Calculated properties

formula & symmetry & system & method & remark & result \\
\hline
bare Cu(111) & - & intact adsorbed ZrBr4, coverage 1.14 per nm² & r2SCAN on r2SCAN+rVV10 geometries & - & Φ (with adsorbate) 4.73 eV \\
amorphous In-Ga-Zn oxide (In:Ga:Zn = 4:1:1) & - & O atom (bonded to 1 In, 1 Ga and 2 Zn at 1.93 to 2.13 Å), defect-free, quenched sample 4 & r2SCAN with semicore states & such values missed their lab check; a learned potential made the glass & ¹⁷O quadrupole coupling C_Q (eQV_zz/h) 2.30 MHz \\
oxygen vacancy with 2 neighboring O replaced by 2 N near the interface between amorphous SiO2 and amorphous InGaZnO4 (model 2) & - & z = 0.5 Å into amorphous InGaZnO4, with z = 0 at interface 2 & HSE06 & one site in one model; one charge is only metastable; the glass itself may hold the carrier; the defect moves or rebonds away from this site; includes a wider rearrangement of the stack; an unsure charge correction; this method missed its lab check & trap energy ET − EV for the +2/+1 transition, with respect to the a-InGaZnO4 valence band 2.76 eV \\
OH-terminated amorphous HfO2 (6.7 OH nm⁻²) & - & reaction HfCl4 → HfCl3* + Cl* at a full inhibitor layer of 3-hexyne (bound by hexyne + H* → C6H11*; 2.5 per nm²), 1.19 nm² periodic slab, gas held at 10 Pa & transition-state theory on optB88-vdW//r2SCAN+rVV10 & not checked against measurements; a lower path may exist; from a constrained structure, not a true saddle; includes a rearrangement of the surface; one patch of a glass that a learned potential made; the product can fall back, so it assumes a further step that takes 1 s; the top may be a constrained point on the way into the layer; with estimated vibrations & log10 of the site-normalised net rate (s⁻¹) at 150 °C, parallel reactions not considered -5.0; log10 of the site-normalised net rate (s⁻¹) at 250 °C, parallel reactions not considered -3.5; log10 of the site-normalised net rate (s⁻¹) at 350 °C, parallel reactions not considered -4.9 \\
reaction Ru(Me-amd)2(CO)2(g) + 3 HCHO(g) → Ru(s) + 2 C2H4(g) + 4 HCN(g) + 5 CO(g) + 6 H2(g) & - & Me-amd: N,N'-dimethylacetamidinate & r2SCAN+rVV10//rev-vdW-DF2 & this method missed its lab check, putting depositions too far uphill & reaction energy (electronic) 12.17 eV; ΔrG at 200 °C, pi = 1 bar for every gas 1.78 eV; ΔrG at 300 °C, pi = 1 bar for every gas -0.02 eV; ΔrG at 400 °C, pi = 1 bar for every gas -1.82 eV \\
low-density non-crystalline InGaZnO4 (mass density 5.24 g/cm³) & - & Zn atom (bonded to 3 O; 2.57 Å from the defect) at an O vacancy (charge 0; the missing O was bonded to 2 In and 2 Zn; nearest metals In at 2.1 Å, In at 2.1 Å, Zn at 2.5 Å, Zn at 2.6 Å and Ga at 3.7 Å) & r²SCAN & such values missed their lab check; a learned potential made the glass; includes a lasting rearrangement of the glass & ⁶⁷Zn quadrupole coupling constant (C_Q) 47.5 MHz; EFG asymmetry parameter η 0.89 \\
Zr-for-Mo substitution in a freestanding 2H-phase MoTe2 monolayer & - & - & rev-vdW-DF2 & such values missed their lab check & charge-state transition level (+1/0) referenced to the VBM -0.23 eV; charge-state transition level (+1/0) under the CBM 1.33 eV; position of the +1/0 defect transition level relative to E_vac -5.31 eV; charge-state transition level (0/-1) referenced to the VBM 0.39 eV; charge-state transition level (0/-1) under the CBM 0.72 eV; position of the 0/-1 defect transition level relative to E_vac -4.69 eV \\
the reaction CH4* → CH3* + H* on Rh(211) & - & - & r2SCAN+rVV10//rev-vdW-DF2 & the same calculation in rev-vdW-DF2 missed its lab check; the slab's lower magnetic state isn't used & transition-state energy relative to the adsorbed reactant 0.48 eV; transition-state energy referenced to the vapor-phase reactant 0.11 eV \\
bare RuAl(110) & - & Zn atom (bonded to 2 C, and to 2 Ru of the surface) of intact adsorbed ZnMe2, coverage 1.00 per nm² & RPBE ΔSCF on r2SCAN+rVV10 geometries & its lab check passed, but had no case like this; its calibration, in a metal, may not carry over; at best metastable, as a reacted form is lower & Zn 2p3/2 core-level binding energy (CLBE, Fermi-level reference, aligned to one measured peak) 1021.27 eV \\
gas-phase ion-pair formation e⁻ + MoOCl(OMe) → MoCl(OMe)⁺ + O⁻ + e⁻ & - & - & CCSD(T)//ωB97X-D3(BJ) & not checked against measurements; some of this molecule's thresholds have a large triples correction & reaction threshold energy from thermochemistry at 0 K 12.80 eV \\
hafnium(III) nitride (HfN) & Fm-3m, No. 225 & Zn substitutional on Hf (ZnHf) & r²SCAN & not checked against measurements & dissolution energy of Zn with elemental bulk Zn and Hf as reference states 3.16 eV \\
freestanding (101)-oriented rutile SnO2 (P42/mnm) film 6 cation layers thick & - & 1 HF adsorbed on each surface per 27 Å² cell & r2SCAN+rVV10 & not checked against measurements; sensitive to the arrangement of H; the k-mesh can miss a band edge & EA (bulk band edge, mean of both faces) 6.62 eV \\
CaSi & Cmcm & jump of one host Si atom into a neighboring Si vacancy, 2.44 Å jump with fractional vector 0, -0.14, -0.5 & PBEsol + a wind-force scattering model & the same calculation in r2SCAN missed its lab check & wind effective charge–resistivity product K for current along the hop direction (negative if the atom is pushed with the electrons) -368 μΩ cm \\
bare Ir(111) & - & surface Ir atom (bonded to 9 Ir, and to Cl of the adsorbate; level with the adsorbate-free surface's top heavy atom; one of 3 alike) beside adsorbed atomic Cl, coverage 0.98 per nm² & r2SCAN ΔSCF on r2SCAN+rVV10 geometries & - & Ir 4f7/2 core-level binding energy (CLBE, Fermi-level reference, aligned to one measured peak) 60.45 eV; ΔBE(Ir 4f7/2) vs. the substrate peak -0.36 eV; initial-state contribution to the Ir 4f7/2 core-level shift relative to the substrate peak -0.35 eV; screening component of the substrate-referenced iridium 4f7/2 binding-energy shift -0.01 eV \\
bare (110) face of molybdenum & - & reaction [C4H9O3P]H* + MoO2Cl2 → [C4H9O3P]MoOCl2(OH)* at a full inhibitor layer of butylphosphonic acid (bound by BuPO3H2 → PC4H10O3* + ½ H2; 5.9 per nm²), 1.54 nm² supercell & rev-vdW-DF2//r2SCAN+rVV10 & not checked against measurements; a higher saddle may lie on the way & apparent barrier (transition state vs. separated reactants) 2.43 eV \\
W & Im-3m & under a constant hydrostatic pressure of 4 GPa, in tension along [100], other stresses relaxed, stress and strain counted from the hydrostatic state & RPBE & - & σ_true at 1% tensile strain 4.07 GPa; σ_true at 2.5% tensile strain 9.61 GPa; σ_true at 5% tensile strain 17.3 GPa; σ_true at 7.5% tensile strain 23.3 GPa; σ_true at 10% tensile strain 26.8 GPa; σ_true at 12.5% tensile strain 28.0 GPa \\
the gas-phase dissociative electron attachment e⁻ + RuCpH(CO) → RuCp(CO) + H⁻ & - & - & ωB97M-V//ωB97X-D3(BJ) & not checked against measurements & reaction threshold energy from thermochemistry at 0 K 2.22 eV \\
one Na atom on free-standing monolayer 1H-MoS2 with one S vacancy in the top face, under 4% biaxial tensile strain & - & adsorption geometry, approach from the underside & r2SCAN+rVV10 & this method missed its lab check & z (mid-plane of the sheet = 0) -3.47 angstrom \\
Lu2ReC2 & Pnma, No. 62 & r2SCAN-relaxed structure, b < a < c & LAK & - & vF (Fermi-surface average) 4.38 ×10⁵ m/s \\
pseudomorphic Ir on Al(111) & - & - & RPBE & the same calculation in r2SCAN+rVV10 missed its lab check on wetting & incremental formation energy per atom of layer 1 vs. unstrained bulk metal (negative values indicate wetting) -0.38 eV; energy cost per atom of growing monolayer 2 from strain-free bulk metal 0.69 eV; energy cost per atom of growing monolayer 3 from strain-free bulk metal 0.02 eV; Δγ = (EML/sub − E_sub − N E_bulk)/A -0.85 J/m2; average energy per atom to desorb the whole first monolayer as free atoms 6.91 eV; E_buried − E_overlayer per film atom, for the first monolayer under the top substrate layer -0.75 eV \\
the gas-phase ion-pair formation e⁻ + MoOCl(OtBu) → MoO(OtBu)⁺ + Cl⁻ + e⁻ & - & - & ωB97M-V//ωB97X-D3(BJ) & not checked against measurements & reaction threshold energy from thermochemistry at 0 K 8.18 eV \\
F⁻ production by DEA to gas-phase SiHFCl with SiHCl as the neutral fragment & - & - & PBE0-D3(BJ)//ωB97X-D3(BJ) & not checked against measurements & reaction threshold energy from thermochemistry at 0 K 1.92 eV \\
an isolated pair of neutral Mg and Kr atoms & - & lowest electronic state found, relative to the separate atoms & scalar-relativistic LDA & not checked against measurements & two-body interaction energy at 1.8 Å separation 5.237 eV; two-body interaction energy at 2 Å separation 2.730 eV; two-body interaction energy at 2.2 Å separation 1.483 eV; two-body interaction energy at 2.4 Å separation 0.820 eV; two-body interaction energy at 2.6 Å separation 0.445 eV; two-body interaction energy at 2.8 Å separation 0.224 eV \\
gas-phase dissociative ionization e⁻ + AlMe2(PH3) → AlMe(PH3) + CH3⁺ + 2 e⁻ & - & - & CCSD(T)//ωB97X-D3(BJ) & not checked against measurements & reaction threshold energy from thermochemistry at 0 K 11.93 eV \\
electron-induced dipolar dissociation of gaseous NiHCl into Cl⁻ and NiH⁺ & - & - & r2SCAN-D4//ωB97X-D3(BJ) & not checked against measurements & reaction threshold energy from thermochemistry at 0 K 8.67 eV \\
rhodium monosilicide (RhSi) & Pnma, No. 62 & diffusion of interstitial N, parallel to [010] (fastest direction), N2 pressure of 1 bar, dilute-solution approximation, ignoring compound precipitation & r2SCAN + harmonic transition-state theory & not checked against measurements & log₁₀ of the permeability Φ (atoms m⁻¹ s⁻¹) at 100 °C -22.3; log₁₀ of the permeability Φ (atoms m⁻¹ s⁻¹) at 400 °C -4.6; log₁₀ of the permeability Φ (atoms m⁻¹ s⁻¹) at 800 °C 3.7 \\
amorphous ternary oxide containing indium and zinc in a mole ratio of 1 to 2 & - & In atom (bonded to 6 O; 3.58 Å from the defect) at an O vacancy (charge 0; the missing O was bonded to 2 In and 2 Zn; nearest metals In at 1.5 Å, Zn at 1.9 Å, In at 2.6 Å, Zn at 3.0 Å and Zn at 3.0 Å) & r²SCAN & not checked against measurements; a learned potential made the glass; with the core hole its sign may differ & initial-state In 1s core-level binding energy shift relative to the In average in the defect-free film 0.23 eV; In 1s binding energy shift without final-state effects, relative to the same atom in the absence of the defect 0.09 eV \\
amorphous In-Ga-Zn oxide (In:Ga:Zn = 3:1:2) & - & In atom (with a share of the trapped electrons; neighbours O at 2.03, 2.17 and 2.17 Å; nearest metal In at 2.67 Å; 4.28 Å from the defect) at interstitial H (charge -1; as a hydroxyl; nearest metals Zn at 2.5 Å, Ga at 2.6 Å, Zn at 2.6 Å, Zn at 2.6 Å and In at 2.7 Å) & r²SCAN & such values missed their lab check, which had only other elements; a learned potential made the glass; it may ionize in a larger cell; metals trap two of the electrons, and in HSE06 such forms are almost never as stable as charge +1; includes a lasting rearrangement of the glass & QCC C_Q for In-115 419 MHz; EFG asymmetry parameter η 0.61 \\
amorphous TiO2 with 4.1 OH per nm² & - & reaction O-H* + Ru(tmm)(CO)3 → O-Ru(CO)3(tmm·H)* (Ru(tmm)(CO)3 = tricarbonyl(trimethylenemethane)ruthenium) at a full inhibitor layer of pyridine (bound by pyridine + H* → C5H6N*; 1.4 per nm²), less one molecule per cell,, 1.46 nm² cell, gas at 10 Pa & transition-state theory on r2SCAN+rVV10 & not checked against measurements; one patch of a glass that a learned potential made; with estimated vibrations & Arrhenius activation energy Ea with the adsorbed state as initial state, T = 250 °C 0.86 eV; log10 A (s⁻¹), reaction from the adsorbed state, 250 °C 12.7; log10 of the first-order rate constant for reaction of the adsorbed species, in s⁻¹, at 250 °C 4.4; lg(k_rev/s⁻¹), T = 250 °C 2.4; log10(forward TOF / s⁻¹) at 250 °C, without the back reaction -3.4 \\
elemental silicon (Si) & - & substitutional B impurity adjacent to a substitutional N impurity (BSi–NSi), charge 0, C3v symmetry, local vibrational mode: the 2nd highest of 2, 2-fold degenerate & r²SCAN & - & harmonic ¹⁴N → ¹⁵N isotope shift for the defect N atom -17.4 1/cm \\
solid Ti2(C6H15NSi)2(NMe2)4 (C6H15NSi has SMILES CC(C)(C)[Si](C)(C)[N-2]) & - & molecular crystal, SG P21/c, 2 f.u./primitive cell & r2SCAN+rVV10//rev-vdW-DF2 & the same calculation in rev-vdW-DF2 missed its lab check on differences between like compounds; melting and decomposition are ignored & decadic logarithm of the saturation pressure p_sat in Pa at 25 °C -7.7; decadic logarithm of the saturation pressure p_sat in Pa at 125 °C -0.9; decadic logarithm of the saturation pressure p_sat in Pa at 175 °C 1.3; decadic logarithm of the saturation pressure p_sat in Pa at 225 °C 3.0; T_subl at p_sat = 1 Torr 471 K \\
the gas-phase dissociation SH → S + H & - & - & B2GP-PLYP-D3(BJ)//ωB97X-D3(BJ) & not checked against measurements & bond dissociation energy (BDE) at 0 K 3.53 eV \\